| Formula | Symmetry | Case | Theory | Remark | Result |
|---|---|---|---|---|---|
| zinc-blende SiGe | F-43m | Nb substitutional on Si, an ordered alloy, charge 0, spin 1/2, about D2d symmetry, nucleus: Nb with 4 Ge at 2.54 Å, part of the defect and with the most spin | HSE | - | atomic spin population (Voronoi partitioning) 0.905 electrons; local s-channel spin population (PAW-sphere projection) 0.010 electrons; integrated p spin density inside the atomic PAW sphere 0.002 electrons; d contribution to the site's PAW-sphere spin magnetisation 0.719 electrons |
| surface reaction SiH3CH3* → SiH2CH3* + H* on silicon-terminated CoSi2(111) precovered with 1.3 iPr-amd/nm² | - | 1.49 nm² cell, iPr-amd: N,N'-diisopropylacetamidinate | RPBE//rev-vdW-DF2 | the clean surface's cell may differ in width; it binds differently on the clean surface | ΔEa,app (covered − clean), with gas-phase reference states 1.15 eV |
| the aqueous cleavage of the Si-O bond of SiH2(GeH3)-OH (a cluster model of SiGe) by HF2⁻ | - | 3 further explicit waters, etchant at 1 mol/L, associative path | LC-ωPBE-D3(BJ)/SMD//B3LYP-D4 | this method missed its lab check; rough, as its top isn't a saddle | Gibbs energy of activation at 25 °C taken as the largest increase from the reactants or any preceding minimum 51.5 kJ/mol; log10 of the reaction rate per bond in 1/s from the Eyring equation at 25 °C with 1 M etchant 3.8 |
| Ta | Im-3m | Ni on Ta's site at the 1/2⟨111⟩ 71° mixed dislocation, Burgers vector 1/2⟨111⟩, line along ⟨111⟩, glide plane (110), one defect per 8.5 Å of line | r²SCAN on PBEsol geometries | this method missed its lab check | binding energy to the dislocation (positive = attractive) 1.04 eV |
| alpha-quartz SiO2 | - | Cu interstitial neighboring a C substitutional on O, net spin 1 μB at charge -2 and 0 μB at charge -3, in a metastable form at charge -2 | HISS | one charge is never the lowest (negative U); an unsure charge correction; such values missed their lab check | ΔE_rel at q = -2, initial geometry q = -3 1.25 eV; SHR in charge state -2, from the geometry of charge state -3 23; effective harmonic phonon energy of the q = -2 potential energy curve in the -2/-3 configuration coordinate diagram 46 meV; ΔE_rel at q = -3, initial geometry q = -2 1.27 eV; SHR in charge state -3, from the geometry of charge state -2 22; effective harmonic phonon energy of the q = -3 potential energy curve in the -2/-3 configuration coordinate diagram 49 meV |
| baddeleyite-type HfO2 | - | Ba substitutional on Hf neighboring an Al substitutional on Hf, charge -3, atom: O with 1 Al at 1.78 Å, 1 Hf at 2.01 Å and 1 Ba at 2.43 Å, 1.8 Å from the defect | HSE06 ΔSCF on r²SCAN geometries | such values missed their lab check | ΔEB(O 1s) relative to the same site in the perfect lattice -1.59 eV; O 1s binding energy minus its site-averaged value in the defect-free lattice -1.85 eV |
| wurtzite GaN | - | missing Ga atom neighboring an In substitutional on Ga, charge -2, spin 1/2, about Cs symmetry, nucleus: N with 2 Ga at 1.90 Å and 1 In at 2.07 Å, with the most spin | HSE | - | integrated p spin density inside the atomic PAW sphere 0.535 electrons |
| perovskite cell of 8 SrTiO3 units with co-substitution of 1 Sr by Ca and 1 Ti by Hf | - | one quasi-random cell, stress-free, space group P1, pseudocubic axes a ≤ b ≤ c, single domain at 0 K and fixed strain | GGA-PBEsol | the same calculation in r2SCAN+rVV10 missed its lab check; the perovskite cell's tilts and polarity may come from its cation order; functionals disagree over twofold along one direction; the cell is polar, so this may be a frozen ferroelectric's response; omits the quantum motion that keeps real SrTiO3 non-polar | lowest principal static dielectric constant 73.2; second-largest eigenvalue of the total (electronic + ionic) dielectric tensor 103; maximum principal static relative permittivity 145 |
| corundum (Al2O3) | - | missing Al atom neighboring a Ca substitutional on Al, in its lowest form at each charge | r²SCAN | the supercell may bias an open shell's anisotropy; not checked against measurements | linear strain dependence of the formation energy under in-plane biaxial tension on (001), defect charge -3, Fermi level pinned at the valence band edge -615 meV/%; lowest slope of formation energy vs. tensile strain among defect orientations, uniaxial stress along [100], charge -3, Fermi level at the valence band maximum -266 meV/%; strain coefficient of the formation energy (tension positive) for uniaxial loading along [100] with free lateral relaxation, most positive over orientations, charge -3, Fermi level at EV -156 meV/% |
| reaction SiH3CH3* → CH3* + SiH3* on Ru/Si-terminated CsCl-type RuSi(110) precovered with 3.1 PF3 per nm² | - | 0.97 nm² cell | rev-vdW-DF2 | the surface itself rearranges | r(C···Si) of the scissile bond in the transition structure 2.35 Å; ν‡ (magnitude of the imaginary frequency, fixed slab) 129 1/cm; net QTAIM charge on the adsorbate in the transition state -0.03 e; ZPVE correction to the forward barrier height -0.06 eV |
| B diffusion along the (21-31) twin boundary in hcp Ru | - | - | r²SCAN | this method missed its lab check | excess energy of B on a substitutional site over the most favorable B configuration there 1.32 eV; energy difference between interstitial B and the most stable state of B there 0.00 eV |
| zinc-blende ZnSe | F-43m | Cu on Zn's site, in its lowest form at each charge | HSE | not checked against measurements | Fermi level above EV at which the stable charge state changes between 0 and -1, for a hydrostatic volume change of -1.5% 0.654 eV; Fermi level above EV at which the stable charge state changes between 0 and -1, for a hydrostatic volume change of +1.5% 0.667 eV; ε(0/-1) − E_VBM at -2% (001) biaxial strain, lowest-energy orientation 0.640 eV; ε(0/-1) − E_VBM at +2% (001) biaxial strain, lowest-energy orientation 0.654 eV; (0/-1) charge transition level above the VBM at -1% strain under uniaxial stress along [110], most favorable defect orientation 0.633 eV; (0/-1) charge transition level above the VBM at +1% strain under uniaxial stress along [110], most favorable defect orientation 0.659 eV |